An O atom (of a hydroxyl; neighbours In at 2.05 Å (which has 5 O), In at 2.15 Å (6 O); H at 0.999 Å; 1.0 Å from the defect) at an O vacancy holding two H (charge +2; as one H on metal and a hydroxyl; the missing O was bonded to 3 In and 1 Zn; nearest metals Zn at 1.7 Å, In at 2.2 Å, In at 2.3 Å, In at 2.5 Å and Zn at 3.0 Å) in InGaZnO4 in the amorphous phase was studied in r²SCAN ΔSCF (remark: a learned potential made the glass; without the cell's charged background, about 0.2 eV higher per unit of positive charge), where its O 1s chemical shift in binding energy, referenced to the average of all O sites in the defect-free film equals 0.47 eV.